Computed values

r2SCAN+U run on CdSnVF6 (space group P-31c) finished: electron density of states mass = 0.48 m_e, effective density of conduction states at 300 K = 8.3e+18 per cm³, distance to the next conduction band of its spin = 0.96 eV, distance to the conduction bottom of the other spin = 0.06 eV, hole density of states mass = 23 m_e, effective density of valence states at 300 K = 2.7e+21 per cm³
r2SCAN+U run on triclinic Na4NiTeO6 (space group No. 2) finished: electron density of states mass = 0.30 m_e, effective density of conduction states at 300 K = 4e+18 per cm³, distance to the next conduction band of its spin = 1.26 eV, distance to the conduction bottom of the other spin = 0.07 eV, hole mass = 21 m_e, hole density of states mass = 10 m_e
r²SCAN run on trigonal Rb3PuNb2O8 (space group No. 164) finished: electron density of states mass = 5.4 m_e, effective density of conduction states at 300 K = 3.1e+20 per cm³, distance to the next conduction band of its spin = 0.00 eV, distance to the conduction bottom of the other spin = 0.87 eV, hole density of states mass = 23 m_e, effective density of valence states at 300 K = 2.8e+21 per cm³
r2SCAN+rVV10 run on orthorhombic TlCeAgS3 (space group No. 63) finished: electron density of states mass = 28 m_e, effective density of conduction states at 300 K = 3.7e+21 per cm³, distance to the next conduction band = 0.00 eV, hole mass = 1.6 m_e, hole density of states mass = 2.2 m_e, effective density of valence states at 300 K = 8.4e+19 per cm³
r²SCAN run on trigonal YSiBO5 (space group No. 144) finished: electron density of states mass = 2.5 m_e, effective density of conduction states at 300 K = 1e+20 per cm³, distance to the next conduction band = 0.00 eV, hole mass = 2.7 m_e, hole density of states mass = 8.3 m_e, effective density of valence states at 300 K = 6e+20 per cm³
r2SCAN+rVV10 run on monoclinic K3TlPu2S6 (space group No. 12) finished: electron density of states mass = 8.8 m_e, effective density of conduction states at 300 K = 6.5e+20 per cm³, distance to the next conduction band of its spin = 0.02 eV, distance to the conduction bottom of the other spin = 1.34 eV, hole mass = 2.6 m_e, hole density of states mass = 3.0 m_e
r2SCAN+U run on Ni2Ti3V(PO4)6 (space group P1) finished: electron density of states mass = 10 m_e, effective density of conduction states at 300 K = 8.2e+20 per cm³, distance to the next conduction band of its spin = 0.06 eV, distance to the conduction bottom of the other spin = 0.02 eV, hole density of states mass = 13 m_e, effective density of valence states at 300 K = 1.1e+21 per cm³
r2SCAN+rVV10 run on TlPbNpBr6 (space group Cc) finished: electron density of states mass = 13 m_e, effective density of conduction states at 300 K = 1.1e+21 per cm³, distance to the next conduction band of its spin = 0.07 eV, hole density of states mass = 16 m_e, effective density of valence states at 300 K = 1.6e+21 per cm³, distance to the next valence band of its spin = 0.09 eV
r2SCAN+rVV10 run on monoclinic Cs2Cu2PaSe4 (space group No. 12) finished: electron density of states mass = 1.7 m_e, effective density of conduction states at 300 K = 5.4e+19 per cm³, distance to the next conduction band of its spin = 0.26 eV, hole density of states mass = 21 m_e, effective density of valence states at 300 K = 2.3e+21 per cm³, distance to the next valence band of its spin = 0.56 eV
r²SCAN run on monoclinic KLi3Np2S6 (space group No. 12) finished: electron density of states mass = 14 m_e, effective density of conduction states at 300 K = 1.4e+21 per cm³, distance to the next conduction band of its spin = 0.00 eV, hole mass = 2.1 m_e, hole density of states mass = 2.8 m_e, effective density of valence states at 300 K = 1.2e+20 per cm³
r²SCAN run on monoclinic BaYBO4 (space group No. 11) finished: electron density of states mass = 2.0 m_e, effective density of conduction states at 300 K = 7e+19 per cm³, distance to the next conduction band = 0.16 eV, hole mass = 2.6 m_e, hole density of states mass = 6.1 m_e, effective density of valence states at 300 K = 3.8e+20 per cm³
r²SCAN run on rhombohedral BaAl2H8 (space group No. 166) finished: electron density of states mass = 0.57 m_e, effective density of conduction states at 300 K = 1.1e+19 per cm³, distance to the next conduction band = 0.64 eV, hole mass = 1.3 m_e, hole density of states mass = 5.3 m_e, effective density of valence states at 300 K = 3.1e+20 per cm³
r²SCAN run on cubic Ba2TiPoO6 (space group No. 225) finished: electron density of states mass = 4.4 m_e, effective density of conduction states at 300 K = 2.3e+20 per cm³, distance to the next conduction band = 0.10 eV, hole mass = 0.43 m_e, hole density of states mass = 1.1 m_e, effective density of valence states at 300 K = 2.8e+19 per cm³
r2SCAN+rVV10 run on orthorhombic PbBrCl (space group No. 62) finished: electron density of states mass = 2.1 m_e, effective density of conduction states at 300 K = 7.9e+19 per cm³, distance to the next conduction band = 0.00 eV, hole mass = 1.7 m_e, hole density of states mass = 3.5 m_e, effective density of valence states at 300 K = 1.7e+20 per cm³
r2SCAN+rVV10 run on tetragonal RbK2TaTe4 (space group No. 121) finished: electron density of states mass = 1.1 m_e, effective density of conduction states at 300 K = 3e+19 per cm³, distance to the next conduction band = 0.00 eV, hole mass = 0.88 m_e, hole density of states mass = 0.84 m_e, effective density of valence states at 300 K = 1.9e+19 per cm³
r2SCAN+U run on tetragonal CrMoO4F (space group No. 129) finished: electron density of states mass = 4.3 m_e, effective density of conduction states at 300 K = 2.2e+20 per cm³, distance to the next conduction band of its spin = 0.01 eV, hole mass = 3.4 m_e, hole density of states mass = 4.8 m_e, effective density of valence states at 300 K = 2.6e+20 per cm³
r2SCAN+U run on tetragonal La2Co2O7 (space group No. 82) finished: electron density of states mass = 1.3 m_e, effective density of conduction states at 300 K = 3.8e+19 per cm³, distance to the next conduction band of its spin = 0.46 eV, hole mass = 6.0 m_e, hole density of states mass = 9.4 m_e, effective density of valence states at 300 K = 7.2e+20 per cm³
r²SCAN run on rhombohedral Ca2InRh3O8 (space group No. 160) finished: electron density of states mass = 1.6 m_e, effective density of conduction states at 300 K = 4.9e+19 per cm³, distance to the next conduction band = 0.61 eV, hole mass = 4.4 m_e, hole density of states mass = 7.3 m_e, effective density of valence states at 300 K = 4.9e+20 per cm³
r²SCAN run on K3Ir(CN)6 (space group Pbcn) finished: electron density of states mass = 4.1 m_e, effective density of conduction states at 300 K = 2.1e+20 per cm³, distance to the next conduction band = 0.00 eV, hole mass = 8.5 m_e, hole density of states mass = 9.8 m_e, effective density of valence states at 300 K = 7.7e+20 per cm³
r²SCAN run on tetragonal Fr2AgCuF6 (space group No. 139) finished: electron density of states mass = 6.6 m_e, effective density of conduction states at 300 K = 4.3e+20 per cm³, distance to the next conduction band of its spin = 0.14 eV, hole mass = 1.2 m_e, hole density of states mass = 2.5 m_e, effective density of valence states at 300 K = 1e+20 per cm³
r²SCAN run on monoclinic Tl2Pt(CN)4 (space group No. 14) finished: electron density of states mass = 2.8 m_e, effective density of conduction states at 300 K = 1.2e+20 per cm³, distance to the next conduction band = 0.00 eV, hole mass = 2.9 m_e, hole density of states mass = 5.3 m_e, effective density of valence states at 300 K = 3e+20 per cm³
r2SCAN+U run on rhombohedral CsZn2UCl8 (space group No. 148) finished: electron density of states mass = 3.8 m_e, effective density of conduction states at 300 K = 1.9e+20 per cm³, distance to the next conduction band of its spin = 0.03 eV, distance to the conduction bottom of the other spin = 0.44 eV, hole density of states mass = 29 m_e, effective density of valence states at 300 K = 4e+21 per cm³
r2SCAN+U run on Pb2CoTeO6 (space group R-3) finished: electron density of states mass = 0.64 m_e, effective density of conduction states at 300 K = 1.3e+19 per cm³, distance to the next conduction band of its spin = 0.69 eV, hole mass = 3.0 m_e, hole density of states mass = 6.7 m_e, effective density of valence states at 300 K = 4.4e+20 per cm³
r2SCAN+U run on monoclinic KCeVWO6 (space group No. 8) finished: electron density of states mass = 2.8 m_e, effective density of conduction states at 300 K = 1.2e+20 per cm³, distance to the next conduction band of its spin = 0.19 eV, hole mass = 2.9 m_e, hole density of states mass = 4.6 m_e, effective density of valence states at 300 K = 2.4e+20 per cm³